Within transition-state theory on HSE06-D3(BJ)//r2SCAN+rVV10, the etch step (*Ge)(*Si)(*SiCl)GeCl + HCl(g) → (*Si)(*SiCl)GeCl2 + *GeH (HCl breaking the Ge-Ge back bond) on (2×1) Si0.5Ge0.5(100) with one chlorine atom chemisorbed on each atom of the surface dimers (at the Ge that starts bonded to Cl at 2.16, Si at 2.40, Si at 2.47 and Ge at 2.44 Å, whose 2.44 Å bond breaks, 1.22 nm² cell) (remark: r2SCAN+rVV10 missed its lab check on barriers; a lower path may exist; one random arrangement of the alloy) is found to have a log10 of the reaction rate per free site in s⁻¹ from the gas phase at 1 Torr and 25 °C of -27.8, a log10 of the reaction rate per free site in s⁻¹ from the gas phase at 1 Torr and 250 °C of -14.7, a log10 of the reaction rate per free site in s⁻¹ from the gas phase at 1 Torr and 600 °C of -7.6, a log10 of the forward rate constant (s⁻¹) at 25 °C, starting from the adsorbed reactant of -21.5 and a log10 of the forward rate constant (s⁻¹) at 250 °C, starting from the adsorbed reactant of -7.5.

The reaction NH3(g) → NH2* + H* (dissociative adsorption) at facing atoms of two dimer rows (bare Si and bare Si) on clean Si(001)-(2×1) surface (computational cell spanning 2.36 nm^2) was studied in transition-state theory on RPBE//r2SCAN+rVV10 (remark: r2SCAN+rVV10 missed its lab check on barriers; the path was followed in a higher electronic state), where its log10 of the reaction rate per free site (s⁻¹) from the gas phase at 1 Torr and 600 °C equals 1.7, its log10 of the reaction rate per free site (s⁻¹) from the gas phase at 1 Torr and 800 °C equals 1.9, its log10 of the reaction rate per free site (s⁻¹) from the gas phase at 1 Torr and 1000 °C equals 2.0, its log_10 k(400 °C) for barrier crossing by the adsorbed reactant (k in s⁻¹) equals 4.8, its log_10 k(600 °C) for barrier crossing by the adsorbed reactant (k in s⁻¹) equals 6.6 and its log_10 k(800 °C) for barrier crossing by the adsorbed reactant (k in s⁻¹) equals 7.7.

The reaction O-MoCl4* + GeH4 → O-MoHCl3* + GeH3Cl (ligand swap with a co-reactant; following O-H* + MoCl5 → O-MoCl4* + HCl; the grafted Mo is bonded to one O of the surface) on α-cristobalite SiO2(101) with 4.9 single silanols per nm² (1.63 nm² cell) was studied in transition-state theory on rev-vdW-DF2//r2SCAN+rVV10 (remark: not checked against measurements), where its log10 of the reaction rate per free site in s⁻¹ from the gas at 1 Torr and 100 °C equals -7.1, its log10 of the reaction rate per free site in s⁻¹ from the gas at 1 Torr and 200 °C equals -5.1, its log10 of the reaction rate per free site in s⁻¹ from the gas at 1 Torr and 300 °C equals -3.8 and its log10 of the reaction rate per free site in s⁻¹ from the gas at 1 Torr and 400 °C equals -2.9.